Computed values

We ran rVV10 on PbBi2S4 (R-3m) and found that its computed largest eigenvalue gap in the neighborhood of the Fermi level is 0.625 eV and its computed energy gap between occupied and unoccupied states is 0.625 eV. We ran hybrid DFT (HSE06) on S substituting for As (site 1 of 4) in Ga2Al2B3As7 (I-4m2) (7.14% S) and found that its computed largest eigenvalue gap in the neighborhood of the Fermi level is 0.330 eV, its computed energy gap between occupied and unoccupied states is 0.219 eV, its net spin magnetisation per cell is 1 μ_B and its maximum local spin moment is 0.345 μ_B.